First-principles data

## Cu₄AuCa₂As₃ (P-4m2, #115)
DFT-HSE06 results
computed bandgap energy: 0.00 eV

## Nb (Fd-3m), (111) surface, 6.6 Å film
MEAM (force field) results
surface energy γ: 2.15 J/m^2
observed: Nb (Im-3m): mean surface energy 2.1 J/m² (high temperature, near melting point)

## Ru₂TaGe (100) surface (I4/mmm, #139), 6.2 Å thick layer
DFT-PBEsol results
surface energy γ: 2.53 J/m^2

## RhOsBa₂O₆ (R-3, #148)
DFT-HSE06 results
remark: doubtful
computed bandgap energy: 1.04 eV